Simulation summary

Crystal	Space group	Method	Result
monoclinic HfV2N3	#11	DFT (PBEsol)	mean density of states in a window of roughly ±0.4 eV centred on EF 0.495 states/eV per atom; Hill-averaged shear modulus GH 138.9 GPa; modulus of elasticity (Hill average) 358.2 GPa; Hill-averaged Poisson ratio 0.290; aggregate compressional wave velocity VP 7.093 km/s; S-wave velocity of the polycrystalline material 3.858 km/s
trigonal In2BN2Sb	#156	r2SCAN+rVV10	mean density of states in a window of roughly ±0.4 eV centred on EF 0.119 states/eV per atom